{"compound": "As₂Se₃", "space_group": "C2/m", "system": "Br(Se), on the 4i site with 3 As neighbours at a mean 2.62 Å, with the pure elements as reservoirs", "method": "rev-vdW-DF2 with HSE06 band edges", "remark": "not checked against measurements", "formation energy with Fermi level in mid gap [eV]": -0.25, "most stable charge with Fermi level in mid gap [e]": 1}
{"compound": "wurtzite BeO", "space_group": "P63mc", "system": "Ta on Be's site, with the pure elements as reservoirs", "method": "r2SCAN with HSE06 band edges", "remark": "not converged with the cell's size; not checked against measurements", "formation energy with Fermi level in mid gap [eV]": 7.96, "most stable charge with Fermi level in mid gap [e]": 1}
{"compound": "c-BN", "system": "Feᵢ, with the pure elements as reservoirs", "method": "HSE06 hybrid DFT", "remark": "a lower state may be missing; a hybrid suits this metal reservoir poorly; not checked against measurements", "formation energy with Fermi level in mid gap [eV]": 12.80, "most stable charge with Fermi level in mid gap [e]": 1, "formation energy with Fermi level at valence band top (charge +2) [eV]": 7.57, "formation energy with Fermi level at valence band top (charge +1) [eV]": 9.91, "formation energy with Fermi level at valence band top (charge 0) [eV]": 13.53, "formation energy with Fermi level at valence band top (charge -1) [eV]": 18.25}
{"compound": "m-ZrO₂", "system": "Ce(Zr), with the pure elements as reservoirs", "method": "HSE06 hybrid DFT", "remark": "a hybrid suits this metal reservoir poorly; not checked against measurements", "formation energy with Fermi level in mid gap [eV]": 0.33, "most stable charge with Fermi level in mid gap [e]": 0.00, "formation energy with Fermi level at valence band top (charge +2) [eV]": -0.82, "formation energy with Fermi level at valence band top (charge 0) [eV]": 0.33, "formation energy with Fermi level at valence band top (charge -1) [eV]": 3.90}
{"compound": "MgO", "space_group": "Fm-3m", "system": "Pt on Mg's site, with the pure elements as reservoirs", "method": "HSE06 hybrid DFT", "remark": "a hybrid suits this metal reservoir poorly; not checked against measurements", "formation energy with Fermi level in mid gap [eV]": 7.20, "most stable charge with Fermi level in mid gap [e]": 1, "formation energy with Fermi level at valence band top (charge +2) [eV]": 1.24, "formation energy with Fermi level at valence band top (charge +1) [eV]": 3.93, "formation energy with Fermi level at valence band top (charge 0) [eV]": 7.24, "formation energy with Fermi level at valence band top (charge -1) [eV]": 12.06}
{"compound": "2H-WS2", "space_group": "P63/mmc", "system": "interstitial Mn, with the pure elements as reservoirs", "method": "r2SCAN+rVV10 with HSE06 band edges", "remark": "a lower state may be missing; not checked against measurements", "formation energy with Fermi level in mid gap [eV]": 1.48, "most stable charge with Fermi level in mid gap [e]": 2}
{"compound": "β-Si₃N₄", "space_group": "P6₃/m", "system": "Oᵢ, with the pure elements as reservoirs", "method": "rev-vdW-DF2 with HSE06 band edges", "remark": "a lower state may be missing; not checked against measurements", "formation energy with Fermi level in mid gap [eV]": 0.40, "most stable charge with Fermi level in mid gap [e]": -2}
{"compound": "Pb₂ZrTiO₆", "space_group": "R3m", "system": "Ga(Pb), on the 3a site with 9 O neighbours at a mean 2.77 Å, with the pure elements as reservoirs", "method": "HSE06 hybrid DFT", "remark": "not checked against measurements", "formation energy with Fermi level in mid gap [eV]": 0.11, "most stable charge with Fermi level in mid gap [e]": 1, "formation energy with Fermi level at valence band top (charge +1) [eV]": -1.85, "formation energy with Fermi level at valence band top (charge -1) [eV]": 2.96}
{"compound": "ZnTe", "space_group": "F4̄3m", "system": "F(Te), with the pure elements as reservoirs", "method": "rev-vdW-DF2 with HSE06 band edges", "remark": "not checked against measurements", "formation energy with Fermi level in mid gap [eV]": -1.15, "most stable charge with Fermi level in mid gap [e]": -1}
{"compound": "zinc-blende InP", "space_group": "F4̄3m", "system": "F(P), with the pure elements as reservoirs", "method": "rev-vdW-DF2 with HSE06 band edges", "remark": "not checked against measurements", "formation energy with Fermi level in mid gap [eV]": -1.83, "most stable charge with Fermi level in mid gap [e]": 0.00}
{"compound": "hexagonal GaN", "system": "Auᵢ, with the pure elements as reservoirs", "method": "r2SCAN with HSE06 band edges", "remark": "a lower state may be missing; not checked against measurements", "formation energy with Fermi level in mid gap [eV]": 6.95, "most stable charge with Fermi level in mid gap [e]": 1}
{"compound": "ordered Ge₀.₂₅Si₀.₇₅", "space_group": "P4̄m2", "system": "P(Si), an ordered alloy, on the 1c site with 4 Si neighbours at a mean 2.36 Å, with the pure elements as reservoirs", "method": "r2SCAN with HSE06 band edges", "remark": "not checked against measurements", "formation energy with Fermi level in mid gap [eV]": -0.04, "most stable charge with Fermi level in mid gap [e]": 1}
{"compound": "alpha-Al₂O₃", "system": "P(Al), with the pure elements as reservoirs", "method": "r2SCAN with HSE06 band edges", "remark": "not checked against measurements", "formation energy with Fermi level in mid gap [eV]": 6.51, "most stable charge with Fermi level in mid gap [e]": 2}
{"compound": "zinc-blende GaSb", "space_group": "F4̄3m", "system": "Ta(Ga), with the pure elements as reservoirs", "method": "HSE06 hybrid DFT", "remark": "an unsure finite-size correction; a hybrid suits this metal reservoir poorly; not checked against measurements", "formation energy with Fermi level in mid gap [eV]": 2.83, "most stable charge with Fermi level in mid gap [e]": 0.00, "formation energy with Fermi level at valence band top (charge 0) [eV]": 2.83}
{"compound": "AlSb", "space_group": "F4̄3m", "system": "Hᵢ, with the pure elements as reservoirs", "method": "rev-vdW-DF2 with HSE06 band edges", "remark": "not checked against measurements", "formation energy with Fermi level in mid gap [eV]": 0.91, "most stable charge with Fermi level in mid gap [e]": -1}
{"compound": "ordered In₀.₇₅Al₀.₂₅As", "space_group": "P4̄3m", "system": "Clᵢ, an ordered alloy, with the pure elements as reservoirs", "method": "HSE06 hybrid DFT", "remark": "a lower state may be missing; not checked against measurements", "formation energy with Fermi level in mid gap [eV]": 0.76, "most stable charge with Fermi level in mid gap [e]": 1, "formation energy with Fermi level at valence band top (charge +1) [eV]": 0.24, "formation energy with Fermi level at valence band top (charge -1) [eV]": 2.05}